DFT (PBEsol) gives fluorite-type strontium chloride (space group Fm-3m) (remark: without LO-TO splitting) a maximum zone-center phonon frequency (no LO-TO splitting) of 180 cm-1.
DFT (PBEsol) gives BeLiP (space group P4/nmm) (remark: without LO-TO splitting) a maximum zone-center phonon frequency (no LO-TO splitting) of 627 cm-1.
DFT (PBEsol) gives Hf3Ge (space group Pm-3n) (remark: without LO-TO splitting) a maximum zone-center phonon frequency (no LO-TO splitting) of 219 cm-1.
DFT (PBEsol) predicts that In2BP2As (space group I-4m2) (remark: without LO-TO splitting) has a maximum zone-center phonon frequency (no LO-TO splitting) of 575 cm-1.